DFT results

crystal	symmetry	case	theory	remark	result
tetragonal Fe3Co3Pt2Ni2	P4mm, No. 99	-	r2SCAN	-	lowest zone-centre optic mode frequency (negative when imaginary) 63.40 cm^-1
monoclinic Zn3Se2Te	Cc, No. 9	(010)-oriented surface, 6.1 Å slab	Stillinger-Weber (force field)	-	surface energy 0.8 J/m2
triclinic Zn3CdSn4As6Sb2	P1, No. 1	-	PET-MAD-S 1.6+D3(BJ) (machine-learned potential)	-	Voigt–Reuss–Hill shear modulus 27.90 GPa; Hill Young's modulus E_H 71.67 GPa; maximum zone-centre phonon frequency ω_max of the modelled cell 237.1 cm^-1; enthalpy of mixing ΔH_mix from the C2 end members Cd2Sn2As3Sb and Zn2Sn2As3Sb 5.797 meV per atom; Poisson's ratio from the Hill-averaged bulk and shear moduli 0.284; isotropic aggregate V_P 4.041 km/s
trigonal Li2TiF6	P-31m, No. 162	-	HSEsol	doubtful	m_h* (harmonic average over directions) 2.082 m_0
orthorhombic PuSb2	Cmce, No. 64	(110)-oriented surface, 8.6 Å slab	r2SCAN	doubtful: it includes the strain energy of another functional's geometry	surface energy 0.5 J/m2
CrO2F2	P21/c	V substituting for Cr, 1 in 8	r2SCAN+rVV10	doubtful: this method may have relaxed the cell to another structure than the given one	energy of substitution -0.7 eV
Ba2MgS2I2	I4/mmm	(100) surface, 7.4 Å film	r2SCAN	-	electron affinity (EA) 2.3 eV
tetragonal MgSc2Au	P4/mmm, No. 123	silver dopant on a magnesium site, sublattice concentration 1/8	PBEsol	-	energy of substitution -0.4 eV
γ-ZrH	P42/mmc, No. 131	(101)-oriented surface, 8.1 Å slab	r2SCAN	-	density of electronic states g(E) within roughly 0.2 eV on either side of the Fermi level 0.783 states/eV per atom
orthorhombic ordered Sc0.75In0.25N	Pmmn, No. 59	manganese dopant on a scandium site (site 2 of 3), sublattice concentration 1/12	HSE06	-	theoretical largest energy gap near the Fermi level 1.247 eV; theoretical gap between the highest occupied and lowest unoccupied levels 1.247 eV; total spin magnetic moment of the cell 4 μB; maximum site-projected spin moment 3.745 μB
tetragonal Ta3Cu2	I4/mmm, No. 139	tungsten dopant on a tantalum site (14-fold site), 16.7% W doping	PBEsol	-	density of electronic states g(E) within roughly 0.4 eV on either side of the Fermi level 0.520 states/eV per atom
trigonal PNO	P32, No. 145	-	GW (G0W0@r2SCAN)	-	theoretical largest energy gap near the Fermi level 7.990 eV; theoretical gap between the highest occupied and lowest unoccupied levels 7.990 eV
orthorhombic TaRh6Pt5	Cmmm, No. 65	neutral tantalum on the platinum site (site 2 of 3), supercell of 36 atoms	HSE06	-	density of electronic states g(E) within roughly 0.4 eV on either side of the Fermi level 0.678 states/eV per atom
trigonal Pb2SnS2Te	P-3m1, No. 164	(11-20)-oriented surface, 4.3 Å slab	LAK	-	electron affinity (EA) 3.2 eV
hexagonal V4C2PS	P-6m2, No. 187	-	rMS-RPBEl	doubtful: it includes the strain energy of another functional's geometry	ΔE_f -0.7 eV per atom
trigonal ZrPt3Se5Te3	P3m1, No. 156	bromine dopant on a selenium site (site 5 of 5), sublattice concentration 1/15	r2SCAN+rVV10	-	density of electronic states g(E) within roughly 0.4 eV on either side of the Fermi level 0.354 states/eV per atom